Ga₂Se₃ analogue of monolayer α-In₂Se₃, at +2% biaxial strain, in a form with both metals fourfold, on the polar form's lattice by r2SCAN+rVV10 (remark: not checked against measurements) => E − E_polar -3.08 meV per 5-atom cell
(101̄0) face of α-quartz SiO₂ carrying 7.6 vicinal silanol groups per nm², etch step (*O)SiF3 + HF(g) → *OH + SiF4(g) (HF breaking the last Si-O back bond, with a neighbouring group of the surface as the proton's relay; once the site has reacted with 2 HF), in-plane cell area of 1.31 nm² by RPBE//r2SCAN+rVV10 (remark: not checked against measurements) => initial-state adsorption energy E_ad (negative for binding) -0.17 eV, reaction energy from separated reactants to separated products at the most favorable site found -0.85 eV